First-principles data

r2SCAN run on NiSi (Pnma), free-standing 0.51 nm thick (100) film, 8 atomic layers, both faces Si-terminated and cut 0.87 Å above the next Ni layer finished: separation of atomic planes 1 and 2 from the top after relaxation = 0.796 Å, separation of atomic planes 2 and 3 from the top after relaxation = 0.042 Å, separation of atomic planes 3 and 4 from the top after relaxation = 0.821 Å
r2SCAN run on scandium trialuminide (Pm-3m), freestanding 0.47-nm-thick (111)-oriented thin film, 2 ML thick finished: separation of atomic planes 1 and 2 from the top after relaxation = 2.425 Å